Calculated properties

Calculations on thermal atomic layer deposition of W on W(110) from WCl$_{6}$ and Si$_{2}$H$_{6}$, with WCl$_{6}$ dosed first (doses: 10 Pa for 2 s then 100 Pa for 10 s, with 5 s purges) with a mean-field microkinetic model on optB88-vdW//rev-vdW-DF2 (worse than guessing on published processes) (remark: this model missed its lab check; some by-products' volatility is assumed; no growth of W; that may be false, as this functional puts deposition too far uphill) yield a net growth per cycle (GPC) of W at 200 °C of 0.00 atoms/nm².